Computed values

Formula; Symmetry; Method; Result
Cu₂RhY; I4/mmm; DFT-r2SCAN; "average Bader volume per Y atom 13.2 Å^3; average Bader volume per Rh atom 19.8 Å^3; average Bader volume per Cu atom 14.7 Å^3"
lead titanium oxide; P2/c; DFT-r2SCAN; "average Bader volume per Pb atom 25.1 Å^3; average Bader volume per Ti atom 8.4 Å^3; average Bader volume per O atom 17.2 Å^3"
Cs2Rb3KH6; C2/m; r2SCAN+rVV10; "average Bader volume per Cs atom 41.0 Å^3; average Bader volume per Rb atom 31.9 Å^3; average Bader volume per K atom 25.4 Å^3; average Bader volume per H atom 20.7 Å^3"
YSc3Pd2; Pmc21; DFT-r2SCAN; "average Bader volume per Y atom 17.7 Å^3; average Bader volume per Sc atom 13.3 Å^3; average Bader volume per Pd atom 36.4 Å^3"
cubic cesium sodium lanthanum bromide; -; r2SCAN+rVV10; "average Bader volume per Cs atom 42.9 Å^3; average Bader volume per Na atom 8.8 Å^3; average Bader volume per La atom 20.9 Å^3; average Bader volume per Br atom 43.2 Å^3"
Al₃Au₆La; P1; DFT-r2SCAN; "average Bader volume per La atom 22.0 Å^3; average Bader volume per Au atom 25.2 Å^3; average Bader volume per Al atom 7.5 Å^3"
SrCa3Ti4O12; Pm; DFT-r2SCAN; "average Bader volume per Sr atom 14.8 Å^3; average Bader volume per Ca atom 11.5 Å^3; average Bader volume per Ti atom 6.7 Å^3; average Bader volume per O atom 12.6 Å^3"
CoCs₄Cl₆; Cc; r2SCAN+U+rVV10; "average Bader volume per Cs atom 39.1 Å^3; average Bader volume per Co atom 12.6 Å^3; average Bader volume per Cl atom 36.7 Å^3"
NiBa₂H₆; Cmce; DFT-r2SCAN; "average Bader volume per Ba atom 25.8 Å^3; average Bader volume per Ni atom 14.5 Å^3; average Bader volume per H atom 9.5 Å^3"
Ga₃InBa₃; C2/m; DFT-r2SCAN; "average Bader volume per Ba atom 32.0 Å^3; average Bader volume per In atom 31.5 Å^3; average Bader volume per Ga atom 33.6 Å^3"
NbTi₅C₄; C2/m; DFT-r2SCAN; "average Bader volume per Ti atom 11.9 Å^3; average Bader volume per Nb atom 10.8 Å^3; average Bader volume per C atom 13.2 Å^3"
Cr₂Te₂BrCl; Pmm2; r2SCAN+rVV10; "average Bader volume per Cr atom 11.5 Å^3; average Bader volume per Te atom 33.2 Å^3; average Bader volume per Br atom 33.9 Å^3; average Bader volume per Cl atom 29.4 Å^3"
InRh₅Sc₄; P4/mmm; DFT-r2SCAN; "average Bader volume per Sc atom 10.0 Å^3; average Bader volume per Rh atom 21.9 Å^3; average Bader volume per In atom 15.6 Å^3"
Na2Tl; C2221; DFT-r2SCAN; "average Bader volume per Na atom 13.7 Å^3; average Bader volume per Tl atom 61.8 Å^3"
CuSi₂P₃; Imm2; DFT-r2SCAN; "average Bader volume per Cu atom 13.9 Å^3; average Bader volume per Si atom 9.0 Å^3; average Bader volume per P atom 25.1 Å^3"
AgNaK₂Se₂; Ibam; r2SCAN+rVV10; "average Bader volume per K atom 22.6 Å^3; average Bader volume per Na atom 9.4 Å^3; average Bader volume per Ag atom 22.1 Å^3; average Bader volume per Se atom 41.5 Å^3"
lacunar spinel Mo₄AlS₈; F4̄3m; DFT-r2SCAN; "average Bader volume per Al atom 5.4 Å^3; average Bader volume per Mo atom 12.8 Å^3; average Bader volume per S atom 22.2 Å^3"
V2GeC; P63/mmc; DFT-r2SCAN; "average Bader volume per V atom 8.9 Å^3; average Bader volume per Ge atom 18.2 Å^3; average Bader volume per C atom 10.8 Å^3"
SnGa₂In; P4/mmm; DFT-r2SCAN; "average Bader volume per In atom 23.1 Å^3; average Bader volume per Ga atom 20.6 Å^3; average Bader volume per Sn atom 25.6 Å^3"
BaNiC₂O₆; R3̄; r2SCAN+U; "average Bader volume per Ba atom 23.9 Å^3; average Bader volume per Ni atom 8.8 Å^3; average Bader volume per C atom 3.3 Å^3; average Bader volume per O atom 13.9 Å^3"
TiRh3Ge2; P63/mmc; DFT-r2SCAN; "average Bader volume per Ti atom 10.0 Å^3; average Bader volume per Rh atom 16.5 Å^3; average Bader volume per Ge atom 13.6 Å^3"
Al₁₂Mg₁₆Ge; R3m; DFT-r2SCAN; "average Bader volume per Mg atom 8.2 Å^3; average Bader volume per Al atom 34.1 Å^3; average Bader volume per Ge atom 29.0 Å^3"
KPdZrF7; Pnna; DFT-r2SCAN; "average Bader volume per K atom 19.6 Å^3; average Bader volume per Pd atom 14.9 Å^3; average Bader volume per Zr atom 9.6 Å^3; average Bader volume per F atom 14.3 Å^3"
MgNa₄TeO₆; C2; DFT-r2SCAN; "average Bader volume per Na atom 7.8 Å^3; average Bader volume per Mg atom 4.8 Å^3; average Bader volume per Te atom 8.8 Å^3; average Bader volume per O atom 15.4 Å^3"
Ni2Cu5Zn5; C2/m; DFT-r2SCAN; "average Bader volume per Ni atom 11.9 Å^3; average Bader volume per Cu atom 12.2 Å^3; average Bader volume per Zn atom 11.9 Å^3"
PuLi₂K₂O₄; C2/m; r2SCAN+U; "average Bader volume per K atom 19.2 Å^3; average Bader volume per Li atom 2.9 Å^3; average Bader volume per Pu atom 16.1 Å^3; average Bader volume per O atom 16.9 Å^3"
AuAgBr₄; C2/c; r2SCAN+rVV10; "average Bader volume per Ag atom 20.5 Å^3; average Bader volume per Au atom 20.7 Å^3; average Bader volume per Br atom 31.0 Å^3"
La₂PbS₄; I4̄2d; DFT-r2SCAN; "average Bader volume per Pb atom 22.8 Å^3; average Bader volume per La atom 20.7 Å^3; average Bader volume per S atom 26.8 Å^3"
Ag4Au5Zn; P4/mmm; DFT-r2SCAN; "average Bader volume per Ag atom 15.9 Å^3; average Bader volume per Au atom 19.1 Å^3; average Bader volume per Zn atom 11.1 Å^3"
Ga₉Zn₂Mg₃; Immm; DFT-r2SCAN; "average Bader volume per Mg atom 7.3 Å^3; average Bader volume per Zn atom 16.7 Å^3; average Bader volume per Ga atom 21.5 Å^3"
Ir₂RuLa₆; P2₁/c; DFT-r2SCAN; "average Bader volume per La atom 29.6 Å^3; average Bader volume per Ru atom 29.1 Å^3; average Bader volume per Ir atom 35.5 Å^3"
SnAu₈Cu₂; Cmmm; DFT-r2SCAN; "average Bader volume per Cu atom 11.0 Å^3; average Bader volume per Au atom 19.3 Å^3; average Bader volume per Sn atom 15.8 Å^3"